Simulation summary

With r²SCAN, we obtain for Cu2MgSnSe4 (I-4) a lattice thermal conductivity along a at 300 K by the Boltzmann equation in r2SCAN of 4.47 W/(m K), a lattice thermal conductivity along b at 300 K by the Boltzmann equation in r2SCAN of 4.47 W/(m K), a lattice thermal conductivity along c at 300 K by the Boltzmann equation in r2SCAN of 4.71 W/(m K), a free path beyond which half of the heat is carried at 300 K by the Boltzmann equation in r2SCAN of 174.6 nm, a mean lattice thermal conductivity with one isotope of each element at 300 K by the Boltzmann equation in r2SCAN of 4.59 W/(m K) and a share of the heat-carrying phonons' scattering that is by four-phonon collisions at 300 K by the Boltzmann equation in r2SCAN of 15.5 %.